Computed values

sublimation 1/2 Al2(tBu)4(CH5N2)2(s) → AlC9H23N2(g) (CH5N2 has SMILES C[N-]N), molecular crystal, space group P21/c, 2 formula units per primitive cell, an ordered model of a disordered crystal by PBE0-D4//rev-vdW-DF2 (remark: the same calculation in rev-vdW-DF2 missed its lab check on differences between like compounds) → sublimation energy excluding zero-point and thermal contributions 154.8 kJ/mol, sublimation enthalpy at 298 K, estimated as the static lattice energy magnitude minus 2RT 149.8 kJ/mol
bcc Mo Σ3(111)[1-10] STGB (interstitial H at the boundary), one H atom per 0.17 nm² of boundary, pulled along its normal at 0 K with the lateral lattice held, 30-site bicrystal 4.5 Å across at its narrowest with boundaries 14 Å apart, strain counted from the clean bicrystal's length by DFT (r2SCAN) → distance between the H-Mo neighbours that the load stretches most (at the highest stress) 2.80 Å, radius of the largest void, to the nearest nucleus (at the highest stress) 2.1 Å, largest lateral slip between neighbouring atoms (at the highest stress) 0.3 Å
tricarbonyl(2,3-dimethylbutadiene)ruthenium adsorbed on bare RuAl(110), coverage 1.00 per nm², intact by r2SCAN+rVV10 (remark: at best metastable, as a reacted form is lower in r2SCAN+rVV10) → adsorbate net charge from Bader analysis -2.24 e, ΔWF on adsorption -0.59 eV
a parallel bilayer of MoS2 in AbA AbA stacking, at -4% biaxial strain, sites lettered from the bottom, anions in capitals by optB86b-vdW (remark: not checked against measurements; sensitive to the choice of valence shells) → relative stacking energy (AbA BcB set to zero) 58.40 meV per unit cell, interlayer spacing d (between the facing atomic planes) 3.643 Å
gas-phase reaction NbEt5 → NbHEt4 + C2H4 by CCSD(T)//ωB97M-V (remark: not checked against measurements; the saddle lies below the separated products) → H<sub>TS</sub> − H<sub>reactants</sub> at 298 K, single step 99.2 kJ/mol
SiGe in F-43m, recoil event initiated on the germanium sublattice, bonded to 4 Si, 144-atom cell at 0 K, kicked about 3° off [110], 33° from pointing at a bonded neighbour, on a line that passes 0.2 Å from the Ge atom 3.9 Å ahead by r2SCAN molecular dynamics → peak kinetic energy of the most energetic secondary recoil for a primary recoil of 6.91 eV 1.7 eV, peak kinetic energy of the most energetic secondary recoil for a primary recoil of 8.29 eV 2.1 eV, peak kinetic energy of the most energetic secondary recoil for a primary recoil of 9.95 eV 2.6 eV, peak kinetic energy of the most energetic secondary recoil for a primary recoil of 11.9 eV 2.9 eV, peak kinetic energy of the most energetic secondary recoil for a primary recoil of 14.3 eV 3.5 eV, peak kinetic energy of the most energetic secondary recoil for a primary recoil of 17.2 eV 4.1 eV
Zr2Sb in I4/mmm, r2SCAN structure by PBEsol + Boltzmann transport with a constant relaxation time (remark: the same calculation in r2SCAN missed its lab check on Hall coefficients for a constant mean free path; so anisotropic that a polycrystal's value can lie far from the mean) → weak-field ordinary Hall coefficient at 295 K with the magnetic field along the a axis 7.64 ×10⁻¹⁰ m³/C, low-field ordinary Hall coefficient R<sub>H</sub> at 295 K for B ∥ c 0.429 ×10⁻¹⁰ m³/C, directional mean of the ordinary Hall coefficient for ω<sub>cτ</sub> ≪ 1 at 295 K (R<sub>H</sub> < 0 for electrons) 5.24 ×10⁻¹⁰ m³/C
HCl-adsorbed bixbyite In<sub>2</sub>O<sub>3</sub>(111) (1.7 HCl/nm², initially bare), 1.78 nm² cell by r2SCAN+rVV10 (remark: from a provisional projection) → mean ICOHP of the intact O–In back bonds before modification, for surface O bonded to 1 H of the added atoms -4.13 eV, post-modification mean ICOHP of surviving back bonds to In at surface O bonded to 1 added H -2.56 eV
Cl_O in amorphous In-Ga-Zn-O (In:Ga:Zn = 1:1:4), at an O site originally bonded to Ga at 1.85 Å, Ga at 1.85 Å, Zn at 1.92 Å, Fermi level at the conduction band minimum, against ½Cl2 and ½O2 by HSE06 (relaxed in HSE06) (remark: a learned potential made the glass; not checked against measurements; one site in one model) → E<sub>form</sub>, charge state +1 2.45 eV
ZB indium(III) phosphide, substitutional lithium on the indium site (Li<sub>In</sub>), in its lowest form at each charge by DFT (r2SCAN) → trap level E<sub>t</sub> − E<sub>v</sub> (−1/−2) 0.20 eV, pressure coefficient of the (-1/-2) charge transition level with respect to the valence band edge -1 meV/GPa, ∂(E<sub>CBM</sub> − ε(-1/-2))/∂P 86 meV/GPa
amorphous InGaZnO4 of low density (4.75 g/cm³), O atom (bonded to 1 In and 2 Ga; 3.05 Å from the defect) at interstitial H (charge -1; as H on metal; nearest metals Ga at 1.6 Å, In at 2.3 Å, Zn at 2.7 Å, Ga at 3.0 Å and Ga at 3.0 Å) by HSE06 on r2SCAN geometries (remark: such values missed their lab check; a learned potential made the glass; usually not the lowest form at this charge; includes a lasting rearrangement of the glass) → ¹⁷O quadrupolar coupling constant C_Q 5.43 MHz
HCN on Al/Rh-terminated RhAl(110) by detailed balance with unit sticking on r2SCAN+rVV10//rev-vdW-DF2 (remark: the same calculation in rev-vdW-DF2 missed its lab check on binding energies) → log10(k<sub>des</sub>/s⁻¹) at 200 °C 0.5, log10(k<sub>des</sub>/s⁻¹) at 300 °C 3.3, log10(k<sub>des</sub>/s⁻¹) at 400 °C 5.2
diamond cubic elemental silicon in Fd-3m, platinum at a substitutional site (Pt<sub>Si</sub>), net spin 0 μB at charge 0 and 1 μB at charge -1 by DFT (r2SCAN) (remark: the spin is unsure; the carrier changes its orbital on the way; from an extrapolated curve; such barriers missed their lab check, and real ones can be far lower) → classical barrier to electron trapping by the defect in charge state 0, from configuration-coordinate curves 0.00 eV
4H-SiC in P63mc, F on C's site next to interstitial F, 4H polytype, charge +1, spin 1/2, on the quasi-cubic site of C, about C1 symmetry, nucleus: Si with 1 F at 1.76 Å and 3 C at 1.83 to 1.85 Å, 3.51 Å from the atom with the most spin by PBEsol on HSE06 geometries (remark: probably depends on the cell's size) → spin density integrated over the atom's Voronoi cell 0.044 electrons
gas-phase reaction GaMe2(NHMe) → GaHMe2 + HN=CH2 by CCSD(T)//PBE0-D3(BJ) (remark: not checked against measurements) → H<sub>TS</sub> − H<sub>reactants</sub> at 298 K, single step 164.4 kJ/mol
LiCaSn in P-6m2, r2SCAN structure by LAK → areal ballistic conductance for transport normal to the (0001) plane 0.181 ×10¹⁵ S/m², areal ballistic conductance for transport normal to the (10-10) plane 0.222 ×10¹⁵ S/m², areal ballistic conductance for transport normal to the (11-20) plane 0.227 ×10¹⁵ S/m², areal ballistic conductance for transport normal to the (10-11) plane 0.223 ×10¹⁵ S/m²
gas-phase dissociation BH2(NHMe) → BH(NHMe) + H by B2GP-PLYP-D3(BJ)//ωB97X-D3(BJ) (remark: not checked against measurements) → bond strength (BDE, 0 K) 4.45 eV
e + RuO<sub>2</sub> → O + RuO+ + 2e (dissociative ionization, gas phase) by r2SCAN-D4//ωB97X-D3(BJ) (remark: not checked against measurements; a ground state's spin is unsure) → thermodynamic threshold energy at 0 K 14.30 eV
gaseous InH, name: indium monohydride by binary-encounter-Bethe (BEB) theory on Hartree-Fock orbitals with an ωB97M-V threshold (remark: not checked against measurements) → total electron impact ionisation cross-section at 70 eV 5.21 Å², total electron impact ionisation cross-section at 100 eV 4.90 Å², total electron impact ionisation cross-section at 200 eV 3.86 Å², total electron impact ionisation cross-section at 500 eV 2.35 Å², total electron impact ionisation cross-section at 1000 eV 1.46 Å²
wurtzite GaN alloyed with Sb at 4.17% of the cation sites, stress-free, one quasi-random Ga46Sb2N48 cell, single domain by DFT-LDA (remark: the same calculation in r2SCAN+rVV10 missed its lab check) → piezoelectric strain constant d<sub>31</sub> -1.1 pm/V, piezoelectric strain constant d<sub>15</sub> -3.0 pm/V
boron-doped 4H-SiC (P6_3mc) with [B_Si] = 3.8×10²⁰ cm⁻³ (0.781% of that sublattice), periodic array of neutral dopants, site beside 4 C (hexagonal), at the undoped r2SCAN lattice, site symmetry 3m, no spin-orbit coupling by TASK on r2SCAN geometries (remark: not checked against measurements; another form is close in energy, and other methods may prefer it) → free holes per dopant 1
TiO<sub>2</sub>(101) (anatase, initially bare) after HCl adsorption to a surface coverage of 0.9 per square nanometer, 1.16 nm² cell by r2SCAN+rVV10 → broken backbonds per supercell 0.0
gallium zinc oxide (amorphous, 1 Ga per 1 Zn), O atom (bonded to 2 Ga and 1 Zn; 3.46 Å from the defect) at interstitial H (charge -1; as a hydroxyl; nearest metals Ga at 2.4 Å, Ga at 2.5 Å, Zn at 2.5 Å, Ga at 2.7 Å and Ga at 2.9 Å) by DFT (r2SCAN) (remark: not checked against measurements; a learned potential made the glass; metals trap two of the electrons, and in HSE06 such forms are almost never as stable as charge +1; includes a lasting rearrangement of the glass; without the cell's charged background, about 0.2 eV higher per unit of positive charge; with the core hole its sign may differ) → initial-state O 1s core-level binding energy shift relative to the O average in the defect-free film -0.21 eV, O 1s BE shift (initial state only, same atom, defective minus pristine) -0.07 eV
W replacing In, plus added H, near the interface of an amorphous Al<sub>2</sub>O<sub>3</sub> layer on amorphous In<sub>3</sub>GaZn<sub>2</sub>O<sub>8</sub>, 2.5 Å into the amorphous In3GaZn2O8 from interface 1 by hybrid DFT (HSE06) (remark: one site in one model; one charge is only metastable; the glass itself may hold the carrier; includes a wider rearrangement of the stack; its depth differs with its charge; this method missed its lab check) → E<sub>t</sub> − E<sub>v</sub> (+4/+2), a-In<sub>3</sub>GaZn<sub>2</sub>O<sub>8</sub> 2.75 eV
DMATMS adsorbed on the bare Co(0001) surface, coverage 1.19 per nm², intact by rev-vdW-DF2 → d<sub>min</sub>(N_ads-Co_surf) 2.32 Å
an isolated pair of neutral B and Sc atoms, lowest electronic state found, head-on collision, by centre-of-mass energy by scalar-relativistic LDA (remark: not checked against measurements) → distance of closest approach at 1000 eV 0.3037 Å, distance of closest approach at 3000 eV 0.179 Å
SiHCH3(a) → SiCH3(a) + H(a) on the Si-terminated (111) face of CoSi2 by optB88-vdW//rev-vdW-DF2 (remark: not checked against measurements) → surface reaction energy ΔE, each adsorbate in its own cell -0.06 eV
N at the coincidence interface of Rh(111) with N-terminated WC-type TaN(0001), substituting on the most compressed Rh site, one solute atom per 1.00 nm², matched at 16:13 surface cells, rotated by 13.9°, TaN strained by 1.5% and 1.5% by DFT (r2SCAN) (remark: not checked against measurements; an idealized interface, with no sites tried inside the TaN; the solute relaxes over 1 Å off that site) → ΔE<sub>seg</sub> from a bulk Rh interstitial site (negative = attractive) 0.94 eV
amorphous indium gallium zinc oxide with an atomic ratio of In:Ga:Zn = 5:1:6, O atom (bonded to 2 In and 2 Zn; 3.23 Å from the defect) at an O vacancy (charge +2; the missing O was bonded to 2 In and 2 Zn; nearest metals In at 2.5 Å, Zn at 2.6 Å, Zn at 2.6 Å, Zn at 2.6 Å and In at 2.7 Å) by HSE06 on r2SCAN geometries (remark: such values missed their lab check; a learned potential made the glass) → ¹⁷O quadrupolar coupling constant C_Q 3.60 MHz
bare NiSi(010), in the setting Pnma, whose b is the shortest axis, Cl atom (bonded to Si of the surface; one of 2 alike) of reacted SnCl4 (split into Cl2Sn (on Ni and Si) and 2 × Cl (on Si)), coverage 0.89 per nm² by RPBE ΔSCF on r2SCAN+rVV10 geometries (remark: not checked against measurements; the thin slab distorts; the surface is metastable, as it has a lower form; other products may be lower) → BE(Cl 2p3/2) + Φ(adsorbate-free surface) − BE(Cl 2p3/2, Cl bonded to Sn in SnCl<sub>4</sub> gas) -2.88 eV
Ge(100)-2×1 saturated with one OH and one H per dimer (OH groups aligned on one side of the row), band of the torsion of OH bonded to Ge (2 modes per cell), 1.3 nm² cell by rev-vdW-DF2 (remark: not checked against measurements) → per-cell infrared absorption intensity for light polarized normal to the surface 12 km/mol
gas-phase reaction SiBr3N(CH3)2 → SiBr2N(CH3)2 + Br by a collision-limit estimate on ωB97M-V//PBE0-D3(BJ) with Lindemann falloff (remark: not checked against measurements) → log10 of the upper limit to the rate constant in s⁻¹ at 300 °C in 100 Pa of N<sub>2</sub> -16.8